Calculated properties

According to r2SCAN+rVV10, monoclinic RbAgPu₂Cl₈ in P2/m has a volume of 30 Å³/atom.

According to r2SCAN meta-GGA, hexagonal Ca₇H₁₂I₂ in P6̄ has a volume of 15 Å³/atom.

At the r2SCAN+rVV10 level, monoclinic BaAgCuBr₅ in C2/c shows a volume of 30 Å³/atom.

At the r2SCAN+rVV10 level, triclinic Cu₃SeI in P1 shows a volume of 20 Å³/atom.

At the r2SCAN meta-GGA level, rhombohedral Ti₂FeIrSb₂ in R3m shows a volume of 19 Å³/atom.

According to r2SCAN meta-GGA, monoclinic La₆Au₂N in P2₁/c has a volume of 30 Å³/atom.

At the r2SCAN meta-GGA level, Ga3Am(BO3)4 in C2 shows a volume of 10 Å³/atom.

According to r2SCAN meta-GGA, trigonal AcPdRuO₆ in P3̄1c has a volume of 14 Å³/atom.